| Crystal | Space group | Functional | Result |
|---|---|---|---|
| LaTiGe | P4/nmm | r²SCAN | d ln M/d ln V 0.28; hydrostatic bulk modulus 63.3 GPa |
| Na₂SrCeS₄ | P2/m | r²SCAN | E_f -1.9 eV/atom |
| LaP | P63/mmc | r2SCAN+rVV10 | ε′(633 nm) 10; Im(ε) at 633 nm 6.0 |
| Fe₇CoN₂ | Fm-3m | r²SCAN | minimum iron–nitrogen bond distance d_min 1.89 Å; minimum iron–cobalt bond distance d_min 2.67 Å; nearest-neighbour Fe–Fe distance 2.67 Å |
| ordered Mo₃Ge₀.₇₅Si₀.₂₅ | Pmmm | r²SCAN | reflectance (λ = 450 nm) 60 %; reflectance (λ = 550 nm) 58 %; reflectance (λ = 633 nm) 58 %; reflectance (λ = 650 nm) 58 % |
| BaIr₂Ge₂ | Fddd | r²SCAN | principal EFG component Vzz at the Ba site 10.6 ×10²¹ V/m²; η of the EFG at Ba 0.72; magnitude of CQ(Ba) 60.4 MHz; highest zero-field quadrupole resonance frequency of the Ba nuclei 32.7 MHz; principal EFG component Vzz at the Ge site 14.1 ×10²¹ V/m²; η of the EFG at Ge 0.50 |
| Ba5SeS4 | Immm | r2SCAN+rVV10 | number of electrons in occupied 5p states per Ba atom 6.0; DOS-weighted average of E − E_VBM over occupied Ba 5p states -11.65 eV; number of electrons in occupied 4p states per Se atom 5.5; DOS-weighted average of E − E_VBM over occupied Se 4p states -0.70 eV; number of electrons in occupied 3p states per S atom 5.5; DOS-weighted average of E − E_VBM over occupied S 3p states -0.83 eV |
| Pb4Zr3TiO12 | P1 | r²SCAN | mn* at 13° to the bc-plane normal 1.2 m0; effective electron mass along a direction 12° from [010] 3.0 m0; electron effective mass at 7° from the normal to the ab plane 9.8 m0 |
| Pd3Te8 | R-3 | r2SCAN+rVV10 | mean Bader basin volume V_Bader of Pd 18.6 Å³; mean Bader basin volume V_Bader of Te 27.6 Å³ |
| Ti₉C₂N₄ | P-3c1 | r²SCAN | theoretical VBM–CBM gap 0.0 eV |
| BaMnFeP₂ | I-4m2 | r²SCAN | minimum iron–phosphorus bond distance d_min 2.36 Å; minimum manganese–phosphorus bond distance d_min 2.36 Å; minimum barium–phosphorus bond distance d_min 3.40 Å |
| K₂UHfN₄ | P2/m | r2SCAN shifted to the HSE06 gap | long-wavelength limit of the optical refractive index n∞ 2.47; ion-clamped dielectric constant 6.09; real refractive index (589 nm) 2.66; Δn (long-wavelength limit) 0.537; birefringence at 589 nm 0.698; optical absorption edge at 1 μm⁻¹ (direct transitions only) 2.73 eV |
| BaMgAu2In | I-4m2 | r²SCAN | elastic tensor component C11 69.6 GPa; elastic tensor component C12 49.0 GPa; elastic tensor component C13 48.1 GPa; elastic tensor component C33 78.3 GPa; elastic tensor component C44 24.9 GPa; elastic tensor component C66 12.6 GPa |
| Sc₂HfRh₅B₂ | P4/mbm | r²SCAN | ε′(633 nm) 3.5; Im(ε) at 633 nm 15 |
| Pd₇AgAs₂ | I4/mmm | r²SCAN | E_f -0.3 eV/atom |
| TiNi15Sb4 | P4/mmm | r²SCAN | number of electrons in occupied 3d states per Ti atom 2.9; occupied Ti 3d band center relative to the Fermi level -2.89 eV; number of electrons in occupied 3d states per Ni atom 8.9; occupied Ni 3d band center relative to the Fermi level -2.12 eV; number of electrons in occupied 5s states per Sb atom 1.6; occupied Sb 5s band center relative to the Fermi level -11.14 eV |
| Mn₄AlGe | Pmc2₁ | r²SCAN | number of electrons in occupied 3d states per Mn atom 5.7; occupied Mn 3d band center relative to the Fermi level -2.89 eV; number of electrons in occupied 3p states per Al atom 2.7; occupied Al 3p band center relative to the Fermi level -3.55 eV; number of electrons in occupied 4s states per Ge atom 1.5; occupied Ge 4s band center relative to the Fermi level -9.34 eV |
| KCuP₂O₆ | C2/c | r²SCAN | energy above the ground-state hull 62 meV atom⁻¹; cohesive energy per atom 4.92 eV/atom; crystallographic density Dx 3.00 g cm⁻³ |
| Ca₅Zn₆ | Cmmm | r²SCAN | nearest-neighbour Zn–Zn distance 2.49 Å; minimum calcium–zinc bond distance d_min 3.07 Å |
| GdPaTe₄ | Imm2 | r2SCAN+rVV10 | degree of spin polarization of the current -48 % |
| AcOsSi₂ | P2₁/m | r²SCAN | ε′(633 nm) 6.3; Im(ε) at 633 nm 16 |
| Pd₃Au₄Zn₄ | Immm | r²SCAN | ratio of absorption cross-section to particle volume for a small sphere suspended in water at wavelengths of 400 to 700 nm 29 μm²/μm³; ratio of absorption cross-section to particle volume for a small sphere suspended in water at wavelengths of 700 to 1350 nm 2.5 μm²/μm³ |
| BaHo₂O₄ | Pnma | r²SCAN | G 66.6 GPa; Young modulus 171 GPa; negative ratio of transverse to axial strain 0.28; crystallographic density Dx 8.23 g cm⁻³; hydrostatic bulk modulus 129 GPa; universal anisotropy index (5G_V/GR + KV/KR − 6) 0.11 |
| Fr₂TlF₄ | I4/mmm | r²SCAN | mean Bader basin volume V_Bader of Fr 40.8 Å³; mean Bader basin volume V_Bader of Tl 19.4 Å³; mean Bader basin volume V_Bader of F 16.8 Å³ |